Simulation summary

With GGA-PBEsol, we obtain for Ba2 K5 S6 Y1 (space group C2/m) an incompressibility of 18 GPa. With GGA-PBEsol, we obtain for Cu3 Mo4 Pt1 (space group Fmm2) a V/N of 13.8 A^3/atom. Calculations on Co2NiAl2 (space group R3m) with PBEsol+SOC yield a DOS within ~0.2 eV of EF of 0.996 states/eV per atom, a maximum site-projected spin moment of 1.050 Bohr magnetons and a maximum on-site orbital magnetic moment (absolute value) of 0.055 Bohr magnetons. Calculations on B3 Re1 (space group R-3m) with GGA-PBEsol yield a DOS within ~0.2 eV of EF of 0.336 states/eV per atom. Calculations on In1 S2 Sb1 (space group P4/mmm) with GGA-PBEsol yield a V/N of 22.6 A^3/atom. With DFT-LDA, we obtain for Sc2ZnAl (space group Pmma) (remark: doubtful: it includes the strain energy of another functional's geometry) a ΔHf of -0.43 eV per atom. With optPBE-vdW, we obtain for Ga3 In1 P3 Sb1 (space group P3m1) an incompressibility of 58 GPa. With GGA-PBEsol, we obtain for thortveitite-type Ca₂As₂O₇ a lowest optical phonon frequency at Γ (imaginary shown as negative) of -79.01 cm-1, a mean high-frequency relative permittivity of 3.125 and a directionally averaged long-wavelength refractive index of 1.768. Calculations on VO2 (space group Fm-3m) (on the lattice of CrO2) with DFT-LDA yield a lowest optical phonon frequency at Γ (imaginary shown as negative) of 136.6 cm-1. With GGA-PBEsol, we obtain for K3RbAg2Bi2 (space group Pm) an effective mass of electrons of 0.17 m₀. With GGA-PBEsol, we obtain for CoIr3Sb4Te4 (space group R3) (-1.2% biaxial strain in the (0001) plane) a total energy per atom referenced to zero strain of 4.958 meV atom⁻¹ and an avg. in-plane stress (+ = tension) of -3.178 GPa. Calculations on Mg1 Si3 Sr1 (space group I-4m2) (in the unit cell of SrMgAl₃) with HSE yield a DOS within ~0.2 eV of EF of 0.235 states/eV per atom. Calculations on Al1 In1 Sc1 Sn1 (space group P-1) with HISS yield a DOS within ~0.4 eV of EF of 0.340 states/eV per atom. With HISS, we obtain for In3GaTe4 (space group Cmcm) a V/N of 32.3 A^3/atom. Calculations on Al1 Cu1 La1 (space group P-62m) with SevenNet-0 (machine-learned potential) yield an incompressibility of 64 GPa. With PET-OMat-S (machine-learned potential), we obtain for Al3 As2 P1 (space group Imm2) (under biaxial strain of +3% in the (001) plane) a V/N of 23.3 A^3/atom.